DFT results

1. La,Ta-codoped polar orthorhombic Hf0.5Zr0.5O2 (Pca2₁) with 6.25% La and 6.25% Ta on the cation sites, (001)-oriented film, ε = -2% (biaxial), one Hf14Zr14La2Ta2O64 special quasirandom structure, monodomain, x1 along the long cell axis, x3 along P referenced to fluorite: r2SCAN meta-GGA (remark: not checked against measurements) elastic modulus C44 88 GPa, elastic modulus C55 91 GPa, elastic modulus C66 137 GPa
2. amorphous SiO2 with 4.1 OH per nm², reaction O-H* + O-AlEt2* → (O)2AlEt* + C2H6 (later ligand exchange; following O-H* + AlEt3 → O-AlEt2* + C2H6; the grafted Al is bonded to one O and one OH of the surface), 1.45 nm² cell: transition-state theory on HSE06-D3(BJ)//r2SCAN+rVV10 (remark: r2SCAN+rVV10 missed its lab check on barriers; a higher saddle may lie on the way; one patch of a glass that a learned potential made) decadic logarithm of the kinetic constant for passing over the barrier, k in s⁻¹, at 100 °C 5.4, decadic logarithm of the kinetic constant for passing over the barrier, k in s⁻¹, at 200 °C 6.8, decadic logarithm of the kinetic constant for passing over the barrier, k in s⁻¹, at 300 °C 7.8, decadic logarithm of the kinetic constant for passing over the barrier, k in s⁻¹, at 400 °C 8.4
3. OH-covered m-HfO2(-111) (terminal hydroxyls: 2.3 nm⁻², bridging hydroxyls: 2.3 nm⁻²), reaction Hf(NMe2)4 → HfC6H18N3* + C2H6N(H)* (in which the surface's O-H bond parts, with what it took from the surface in brackets; Hf(NMe2)4 = tetrakis(dimethylamido)hafnium), simulation cell cross-section 1.31 nm²: r2SCAN+rVV10 Bader charge on the reacting O atom in the transition state -1.34 e, Bader charge on the reacting H atom in the transition state 0.58 e, Bader charge on the reacting Hf atom in the transition state 2.49 e, Bader charge on the reacting N atom in the transition state -1.24 e
4. CH3OH* → CH3* + OH* on Ni/Si-terminated NiSi(111): optB88-vdW//rev-vdW-DF2 (remark: the same calculation in rev-vdW-DF2 missed its lab check) reaction barrier measured from the adsorbed reactant 0.78 eV, transition-state energy referenced to the vapour-phase reactant -0.05 eV
5. a free-standing (010) film of 6 cation layers cut from polar orthorhombic (Pca21) ZrO2, polar axis c, with 4 H2O taken up on each face per 27 Å² cell: one-shot HSE06 on r2SCAN+rVV10 orbitals and geometries (remark: the same calculation in r2SCAN+rVV10 missed its lab check) surface energy per unit area (mean of both faces, relative to the crystal and free H2O at 0 K) -0.6 J/m², reaction energy per H2O taken up by the bare film (negative if exothermic) -0.981 eV
6. fluorinated anatase TiO2(101), with 5.2 terminal F and 5.2 bridging F per nm², band of the Ti-F stretch of F bonded to Ti (one mode per cell), supercell cross-section 1.2 nm²: r2SCAN+rVV10 (remark: such values missed their lab check in r2SCAN+rVV10; noisy force constants) harmonic vibrational frequency 790 cm-1
7. amorphous In-Ga-Zn oxide (In:Ga:Zn = 4:2:3), O atom (bonded to 2 In and 2 Zn at 2.01 to 2.17 Å), defect-free, quenched sample 5: LAK on r2SCAN geometries (remark: such values missed their lab check; a learned potential made the glass) ¹⁷O quadrupolar coupling constant C_Q 3.01 MHz
8. amorphous oxide with a metal composition of In:Ga:Zn = 2:2:1, O atom (bonded to 1 In, 1 Ga and 1 Zn; 3.25 Å from the defect) at interstitial H (charge -1; as a hydroxyl; nearest metals In at 2.6 Å, In at 2.6 Å, In at 2.7 Å, Ga at 2.8 Å and In at 2.8 Å): HSE06 on r2SCAN geometries (remark: such values missed their lab check; a learned potential made the glass; it may ionize in a larger cell; metals trap two of the electrons, and in HSE06 such forms are almost never as stable as charge +1) ¹⁷O quadrupolar coupling constant C_Q 4.28 MHz
9. adsorbate-free β-Si3N4(0001), surface N atom (bonded to H and 2 Si; 0.3 Å below the adsorbate-free surface's top heavy atom) beside reacted EtOH (split into C2H5O (on Si) and H (on N)), surface coverage 0.67 nm⁻²: r2SCAN+rVV10 (remark: the surface is metastable, as it has a lower form; other products may be lower) d(N–H) 1.01 Å, d(N–Si) 1.71 Å
10. w-AlN with 33.3% Sc on the cation sublattice, ordered as complete columns parallel to c, supercell of Al32Sc16N48, σij = 0 for all components: DFT-LDA static dielectric constant perpendicular to c at fixed strain 9.83, static relative permittivity εr along c at constant strain 13.23
11. an isolated pair of neutral Nb and Te atoms, lowest electronic state found, classical scattering by the repulsive part of the potential, Nb striking Te at rest, by laboratory energy: scalar-relativistic r2SCAN (remark: not checked against measurements) nuclear stopping cross section at 173 eV 472 eV Å², nuclear stopping cross section at 518 eV 880 eV Å², nuclear stopping cross section at 1728 eV 1600 eV Å², nuclear stopping cross section at 5184 eV 2590 eV Å²
12. gas-phase EI fragmentation pathway NiHBr + e⁻ → NiH + Br⁺ + 2e⁻: CCSD(T)//ωB97X-D3(BJ) (remark: not checked against measurements) thermochemical threshold at 0 K 14.48 eV